Relaxed structures from a DFT study of interstitial F at the Si core of the 30° Shockley partial in SiC (F-43m)

They can include metastable forms and reference structures, such as a clean host or a free molecule. Learned potentials proposed many of the starting structures, and made any amorphous part.

The defect in the perfect supercell (C288FSi288, charge -1), relaxed in r2SCAN:
577
Lattice="16.0065 -15.0911 0 16.0065 15.0911 0 0 0 12.3218" pbc="T T T"
C 16.003 -13.205 0
Si 17.783 -12.576 0
C 12.447 -10.69 0
C 17.776 -10.691 0.002
Si 14.226 -10.062 0
Si 19.558 -10.061 0.001
C 8.892 -8.175 0
C 14.225 -8.175 0
C 19.545 -8.173 0.009
Si 10.671 -7.546 0
Si 16.005 -7.547 0
Si 21.321 -7.531 0.003
C 10.672 -5.662 0
C 16.005 -5.66 0
C 21.335 -5.642 0.009
Si 7.115 -5.031 0
Si 12.45 -5.032 0
Si 17.786 -5.031 0
Si 23.119 -5.025 0.001
C 7.115 -3.147 0
C 12.451 -3.147 0
C 17.784 -3.143 0
C 23.118 -3.135 0.002
C 28.46 -3.138 0
Si 3.556 -2.517 0
Si 8.894 -2.517 0
Si 14.229 -2.516 0
Si 19.563 -2.513 0
Si 24.898 -2.513 0
C 3.553 -0.635 0
C 8.895 -0.635 0.001
C 14.229 -0.63 0
C 19.563 -0.625 0
C 24.898 -0.625 0
C 30.234 -0.627 0
Si -0.001 0 0
Si 5.332 -0.005 -0.001
Si 10.674 -0.007 0.004
Si 16.006 0 0
Si 21.341 0.003 0
Si 26.677 0.001 0
C 5.324 1.87 0.001
C 10.679 1.869 0.009
C 16.008 1.886 0
C 21.342 1.889 0
C 26.676 1.888 0
Si 7.106 2.498 0.016
Si 12.451 2.514 0.003
Si 17.785 2.516 0
Si 23.12 2.517 0
Si 28.455 2.515 0
C 12.468 4.4 0.008
C 17.788 4.402 0
C 23.12 4.403 0
Si 8.896 5.028 0.005
Si 14.235 5.03 0.004
Si 19.565 5.031 0
Si 24.899 5.031 0
C 14.235 6.917 0.001
C 19.566 6.917 0
Si 16.008 7.546 0
Si 21.343 7.546 0
Si 10.684 7.559 0.015
C 10.682 9.448 0
C 16.009 9.432 0
C 21.343 9.431 0
Si 12.453 10.066 -0.001
Si 17.785 10.06 0
C 17.785 11.945 0
Si 14.229 12.578 0
C 7.071 4.341 0.072
C 8.935 6.977 0.071
Si 15.115 -12.576 1.54
C 15.112 -10.69 1.541
C 20.435 -10.69 1.549
Si 11.559 -10.061 1.54
Si 16.891 -10.061 1.541
C 11.559 -8.176 1.54
C 16.887 -8.174 1.543
C 22.229 -8.173 1.54
Si 8.004 -7.546 1.54
Si 13.338 -7.547 1.54
Si 18.667 -7.546 1.543
C 8.004 -5.661 1.54
C 13.338 -5.661 1.54
C 18.67 -5.657 1.542
C 24.004 -5.642 1.548
Si 9.783 -5.032 1.54
Si 15.117 -5.031 1.54
Si 20.45 -5.023 1.543
Si 25.787 -5.028 1.539
C 4.447 -3.146 1.54
C 9.784 -3.148 1.54
C 15.117 -3.145 1.54
C 20.449 -3.136 1.543
C 25.788 -3.139 1.541
Si 6.226 -2.516 1.541
Si 11.562 -2.519 1.541
Si 16.896 -2.515 1.54
Si 22.229 -2.511 1.541
Si 27.566 -2.514 1.54
C 0.888 -0.63 1.541
C 6.226 -0.633 1.541
C 11.565 -0.637 1.543
C 16.896 -0.628 1.54
C 22.229 -0.623 1.541
C 27.566 -0.627 1.541
Si 2.667 0 1.54
Si 8.008 -0.006 1.544
Si 13.34 -0.002 1.541
Si 18.674 0.002 1.54
Si 24.008 0.002 1.54
Si 29.344 0 1.54
C 2.663 1.885 1.541
C 8.01 1.87 1.549
C 13.344 1.883 1.542
C 18.675 1.888 1.54
C 24.009 1.889 1.54
C 29.343 1.886 1.541
Si 4.444 2.516 1.539
Si 9.786 2.511 1.543
Si 15.119 2.515 1.541
Si 20.453 2.517 1.54
Si 25.787 2.516 1.54
C 15.127 4.401 1.543
C 20.454 4.403 1.54
C 25.787 4.402 1.54
Si 11.565 5.028 1.543
Si 16.9 5.031 1.541
Si 22.232 5.031 1.54
C 11.578 6.916 1.548
C 16.9 6.917 1.54
C 22.233 6.917 1.54
Si 13.346 7.544 1.543
Si 18.676 7.546 1.54
C 13.343 9.433 1.541
C 18.676 9.432 1.54
Si 15.118 10.061 1.54
Si 20.454 10.061 1.54
C 15.118 11.948 1.54
Si 16.896 12.576 1.54
Si 24.017 -7.531 1.556
C 9.793 4.393 1.554
Si 6.214 5.019 1.556
C 16.003 -13.205 3.081
Si 17.783 -12.575 3.081
C 12.446 -10.69 3.08
C 17.776 -10.689 3.083
Si 14.224 -10.062 3.081
Si 19.556 -10.06 3.083
C 8.892 -8.175 3.08
C 14.223 -8.175 3.081
C 19.558 -8.172 3.082
Si 10.671 -7.547 3.08
Si 16.003 -7.546 3.081
Si 21.342 -7.546 3.077
C 10.672 -5.662 3.08
C 16.004 -5.659 3.081
C 21.338 -5.655 3.082
Si 7.115 -5.031 3.081
Si 12.45 -5.033 3.08
Si 17.783 -5.029 3.081
Si 23.116 -5.023 3.082
C 7.116 -3.147 3.081
C 12.452 -3.149 3.081
C 17.783 -3.142 3.081
C 23.116 -3.135 3.083
C 28.456 -3.144 3.08
Si 3.558 -2.514 3.08
Si 8.896 -2.519 3.082
Si 14.229 -2.517 3.08
Si 19.561 -2.511 3.081
Si 24.897 -2.514 3.081
C 3.557 -0.629 3.08
C 8.897 -0.637 3.083
C 14.231 -0.631 3.081
C 19.562 -0.624 3.081
C 24.897 -0.626 3.081
C 30.233 -0.629 3.081
Si -0.001 0 3.081
Si 5.338 0.001 3.08
Si 10.675 -0.004 3.082
Si 16.007 0 3.08
Si 21.34 0.004 3.08
Si 26.676 0 3.08
C 5.336 1.886 3.08
C 10.677 1.879 3.083
C 16.01 1.886 3.081
C 21.341 1.89 3.08
C 26.676 1.887 3.081
Si 7.118 2.515 3.081
Si 12.452 2.513 3.082
Si 17.786 2.516 3.08
Si 23.12 2.517 3.08
Si 28.454 2.515 3.08
C 7.114 4.401 3.092
C 12.459 4.399 3.083
C 17.79 4.402 3.081
C 23.12 4.403 3.08
Si 8.895 5.029 3.082
Si 14.233 5.029 3.082
Si 19.566 5.032 3.081
Si 24.898 5.03 3.08
C 8.893 6.917 3.092
C 14.238 6.916 3.083
C 19.567 6.918 3.08
Si 10.672 7.542 3.081
Si 16.011 7.545 3.081
Si 21.344 7.546 3.08
C 10.671 9.432 3.08
C 16.01 9.432 3.081
C 21.344 9.432 3.081
Si 12.449 10.059 3.08
Si 17.786 10.061 3.081
C 17.786 11.947 3.081
Si 14.227 12.575 3.08
Si 15.115 -12.576 4.621
C 15.111 -10.69 4.621
C 20.448 -10.688 4.621
Si 11.558 -10.062 4.621
Si 16.889 -10.06 4.621
C 11.558 -8.176 4.621
C 16.89 -8.174 4.621
C 22.227 -8.172 4.621
Si 8.004 -7.546 4.621
Si 13.336 -7.547 4.621
Si 18.672 -7.544 4.621
C 8.005 -5.661 4.621
C 13.338 -5.662 4.621
C 18.67 -5.657 4.621
C 24.006 -5.656 4.621
Si 9.784 -5.033 4.621
Si 15.116 -5.031 4.621
Si 20.451 -5.029 4.621
Si 25.786 -5.033 4.621
C 9.785 -3.15 4.621
C 4.448 -3.144 4.621
C 15.117 -3.145 4.621
C 20.45 -3.14 4.621
C 25.787 -3.143 4.621
Si 6.227 -2.514 4.621
Si 11.563 -2.519 4.621
Si 16.895 -2.515 4.621
Si 22.228 -2.509 4.621
Si 27.565 -2.517 4.621
C 0.889 -0.629 4.621
C 6.226 -0.63 4.621
C 11.565 -0.635 4.621
C 16.896 -0.628 4.621
C 22.228 -0.623 4.621
C 27.565 -0.629 4.621
Si 2.669 0.001 4.621
Si 8.007 -0.002 4.621
Si 13.341 -0.002 4.621
Si 18.674 0.003 4.621
Si 24.008 0.002 4.621
Si 29.344 -0.001 4.621
C 2.666 1.887 4.621
C 8.007 1.882 4.621
C 13.344 1.883 4.621
C 18.675 1.889 4.621
C 24.008 1.889 4.621
C 29.342 1.886 4.621
Si 4.447 2.518 4.621
Si 9.786 2.513 4.621
Si 15.12 2.515 4.621
Si 20.453 2.517 4.621
Si 25.787 2.515 4.621
C 9.786 4.398 4.621
C 15.125 4.4 4.621
C 20.455 4.404 4.621
C 25.787 4.402 4.621
Si 6.226 5.031 4.621
Si 11.563 5.027 4.621
Si 16.9 5.031 4.621
Si 22.232 5.032 4.621
C 11.566 6.915 4.621
C 16.903 6.917 4.621
C 22.233 6.917 4.621
Si 8.003 7.543 4.621
Si 13.342 7.543 4.621
Si 18.677 7.546 4.621
C 13.34 9.432 4.621
C 18.677 9.433 4.621
Si 15.117 10.06 4.621
Si 20.454 10.062 4.621
C 15.118 11.947 4.621
Si 16.896 12.576 4.621
C 7.114 4.401 6.149
C 8.893 6.917 6.149
C 16.003 -13.205 6.16
Si 17.783 -12.575 6.161
C 12.446 -10.69 6.161
C 17.776 -10.689 6.158
Si 14.224 -10.062 6.161
Si 19.556 -10.06 6.159
C 8.892 -8.175 6.161
C 14.223 -8.175 6.16
C 19.558 -8.172 6.159
Si 10.671 -7.547 6.161
Si 16.003 -7.546 6.16
Si 21.342 -7.546 6.164
C 10.672 -5.662 6.161
C 16.004 -5.659 6.161
C 21.338 -5.655 6.159
Si 7.115 -5.031 6.161
Si 12.45 -5.033 6.161
Si 17.783 -5.029 6.161
Si 23.116 -5.023 6.159
C 7.116 -3.147 6.161
C 12.452 -3.149 6.161
C 17.783 -3.142 6.161
C 23.116 -3.135 6.158
C 28.456 -3.144 6.161
Si 3.558 -2.514 6.161
Si 8.896 -2.519 6.16
Si 14.229 -2.517 6.161
Si 19.561 -2.511 6.16
Si 24.897 -2.514 6.161
C 3.557 -0.629 6.161
C 8.897 -0.637 6.159
C 14.231 -0.631 6.161
C 19.562 -0.624 6.16
C 24.897 -0.626 6.16
C 30.233 -0.629 6.161
Si -0.001 0 6.161
Si 5.338 0.001 6.162
Si 10.675 -0.004 6.16
Si 16.007 0 6.161
Si 21.34 0.004 6.161
Si 26.676 0 6.161
C 5.336 1.886 6.161
C 10.677 1.879 6.158
C 16.01 1.886 6.161
C 21.341 1.89 6.161
C 26.676 1.887 6.161
Si 7.118 2.515 6.161
Si 12.453 2.513 6.16
Si 17.786 2.516 6.161
Si 23.12 2.517 6.161
Si 28.454 2.515 6.161
C 12.459 4.399 6.158
C 17.79 4.402 6.16
C 23.12 4.403 6.161
Si 8.895 5.029 6.16
Si 14.233 5.029 6.16
Si 19.566 5.032 6.161
Si 24.898 5.03 6.161
C 14.238 6.916 6.158
C 19.567 6.918 6.161
Si 10.672 7.542 6.16
Si 16.011 7.545 6.16
Si 21.344 7.546 6.161
C 10.671 9.432 6.161
C 16.01 9.432 6.16
C 21.344 9.432 6.161
Si 12.449 10.059 6.161
Si 17.786 10.061 6.161
C 17.786 11.947 6.161
Si 14.227 12.575 6.161
Si 15.115 -12.576 7.701
C 15.112 -10.69 7.7
C 20.435 -10.69 7.693
Si 11.559 -10.061 7.701
Si 16.891 -10.061 7.7
C 11.559 -8.176 7.701
C 16.887 -8.174 7.698
C 22.229 -8.173 7.702
Si 8.004 -7.546 7.701
Si 13.338 -7.547 7.701
Si 18.667 -7.546 7.698
Si 24.017 -7.531 7.685
C 8.004 -5.661 7.701
C 13.338 -5.661 7.701
C 18.67 -5.657 7.699
C 24.004 -5.642 7.693
Si 9.783 -5.032 7.701
Si 15.117 -5.031 7.702
Si 20.45 -5.023 7.698
Si 25.787 -5.028 7.702
C 4.447 -3.146 7.701
C 9.784 -3.148 7.701
C 15.117 -3.145 7.702
C 20.449 -3.136 7.698
C 25.788 -3.139 7.7
Si 6.226 -2.516 7.701
Si 11.562 -2.519 7.7
Si 16.896 -2.515 7.702
Si 22.229 -2.511 7.7
Si 27.566 -2.514 7.701
C 0.888 -0.629 7.701
C 6.226 -0.633 7.701
C 11.565 -0.637 7.698
C 16.896 -0.628 7.702
C 22.229 -0.623 7.7
C 27.566 -0.627 7.701
Si 2.667 0 7.701
Si 8.008 -0.006 7.698
Si 13.34 -0.002 7.7
Si 18.674 0.002 7.701
Si 24.008 0.002 7.701
Si 29.344 0 7.701
C 2.663 1.885 7.7
C 8.01 1.87 7.693
C 13.344 1.883 7.699
C 18.675 1.888 7.701
C 24.009 1.889 7.701
C 29.343 1.886 7.701
Si 4.444 2.516 7.702
Si 9.786 2.511 7.699
Si 15.119 2.515 7.7
Si 20.453 2.517 7.701
Si 25.787 2.516 7.701
C 9.793 4.393 7.688
C 15.127 4.401 7.698
C 20.454 4.403 7.701
C 25.787 4.402 7.701
Si 6.214 5.019 7.685
Si 11.565 5.028 7.699
Si 16.9 5.031 7.7
Si 22.232 5.031 7.701
C 11.578 6.916 7.693
C 16.9 6.917 7.701
C 22.233 6.917 7.701
Si 13.346 7.544 7.698
Si 18.676 7.546 7.701
C 13.343 9.433 7.701
C 18.676 9.432 7.701
Si 15.118 10.061 7.701
Si 20.454 10.061 7.701
C 15.118 11.948 7.701
Si 16.896 12.576 7.701
C 16.003 -13.205 9.241
Si 17.783 -12.576 9.242
C 12.447 -10.69 9.241
C 17.776 -10.69 9.239
Si 14.226 -10.062 9.241
Si 19.558 -10.061 9.241
C 8.893 -8.175 9.241
C 14.225 -8.175 9.241
C 19.545 -8.173 9.233
Si 10.671 -7.546 9.242
Si 16.005 -7.547 9.241
Si 21.321 -7.531 9.239
C 10.672 -5.662 9.242
C 16.005 -5.66 9.241
C 21.335 -5.642 9.233
Si 7.115 -5.031 9.241
Si 12.45 -5.032 9.242
Si 17.786 -5.031 9.241
Si 23.119 -5.025 9.241
C 7.115 -3.147 9.241
C 12.451 -3.147 9.241
C 17.784 -3.143 9.241
C 23.118 -3.135 9.239
C 28.46 -3.138 9.241
Si 3.556 -2.517 9.241
Si 8.894 -2.517 9.242
Si 14.229 -2.516 9.242
Si 19.563 -2.513 9.241
Si 24.898 -2.513 9.242
C 3.553 -0.635 9.241
C 8.895 -0.635 9.241
C 14.229 -0.63 9.242
C 19.563 -0.625 9.241
C 24.898 -0.624 9.241
C 30.234 -0.627 9.241
Si -0.001 0 9.241
Si 5.332 -0.005 9.242
Si 10.674 -0.007 9.237
Si 16.006 0 9.242
Si 21.341 0.003 9.241
Si 26.677 0.001 9.241
C 5.324 1.871 9.241
C 10.679 1.869 9.233
C 16.008 1.886 9.241
C 21.342 1.889 9.241
C 26.676 1.888 9.241
Si 7.106 2.498 9.226
Si 12.451 2.514 9.239
Si 17.785 2.516 9.242
Si 23.12 2.517 9.241
Si 28.455 2.515 9.241
C 7.071 4.341 9.17
C 12.468 4.4 9.233
C 17.788 4.402 9.241
C 23.12 4.403 9.241
Si 8.896 5.028 9.237
Si 14.235 5.03 9.237
Si 19.565 5.031 9.242
Si 24.899 5.03 9.241
C 14.235 6.917 9.241
C 19.566 6.917 9.241
C 8.935 6.978 9.17
Si 16.008 7.546 9.242
Si 21.343 7.546 9.241
Si 10.684 7.559 9.226
C 10.682 9.448 9.241
C 16.009 9.432 9.241
C 21.343 9.431 9.241
Si 12.453 10.066 9.242
Si 17.785 10.06 9.241
C 17.785 11.945 9.241
Si 14.229 12.578 9.241
Si 15.116 -12.576 10.782
C 15.113 -10.69 10.782
C 20.432 -10.696 10.782
Si 11.559 -10.061 10.782
Si 16.893 -10.062 10.782
C 11.559 -8.175 10.782
C 16.89 -8.175 10.782
C 22.145 -8.114 10.782
Si 8.004 -7.546 10.782
Si 13.338 -7.547 10.782
Si 18.671 -7.548 10.782
Si 24.01 -7.539 10.782
C 8.004 -5.661 10.782
C 13.339 -5.661 10.782
C 18.673 -5.658 10.782
C 24.009 -5.637 10.781
Si 9.783 -5.032 10.782
Si 15.118 -5.031 10.782
Si 20.453 -5.027 10.782
Si 25.789 -5.026 10.782
C 4.447 -3.146 10.782
C 9.783 -3.148 10.782
C 15.117 -3.145 10.782
C 20.451 -3.138 10.782
C 25.79 -3.135 10.782
Si 6.226 -2.516 10.782
Si 11.562 -2.517 10.782
Si 16.896 -2.515 10.782
Si 22.231 -2.512 10.782
Si 27.567 -2.512 10.782
C 0.887 -0.631 10.782
C 6.225 -0.635 10.782
C 11.563 -0.634 10.782
C 16.896 -0.628 10.782
C 22.23 -0.624 10.782
C 27.567 -0.625 10.782
Si 2.666 -0.002 10.782
Si 8.005 0.002 10.782
Si 13.338 0 10.782
Si 18.674 0.002 10.782
Si 24.009 0.002 10.782
Si 29.345 0.001 10.782
C 2.661 1.881 10.782
C 8.004 1.883 10.782
C 13.341 1.885 10.782
C 18.675 1.888 10.782
C 24.009 1.889 10.782
C 29.343 1.887 10.782
Si 4.442 2.513 10.782
Si 9.801 2.498 10.782
Si 15.117 2.516 10.782
Si 20.452 2.517 10.782
Si 25.787 2.516 10.782
C 9.867 4.341 10.781
C 15.123 4.402 10.782
C 20.454 4.403 10.782
C 25.787 4.402 10.782
Si 6.218 5.028 10.782
Si 11.583 5.018 10.782
Si 16.898 5.031 10.782
Si 22.232 5.031 10.782
F 8.003 5.659 10.781
C 11.564 6.917 10.782
C 16.9 6.917 10.782
C 22.232 6.917 10.782
Si 13.337 7.544 10.782
Si 18.676 7.546 10.782
C 13.343 9.434 10.782
C 18.676 9.432 10.782
Si 15.118 10.06 10.782
Si 20.454 10.06 10.782
C 15.118 11.948 10.782
Si 16.895 12.575 10.782
